Computed values

According to DFT-r2SCAN, the (10-13) surface of CaAg2S2 [P-3m1] has a surface energy γ of 0.5 J/m².
At the DFT-r2SCAN level, the (0001) surface of CaRh2Si [P63/mmc] shows a surface energy γ of 1.3 J/m².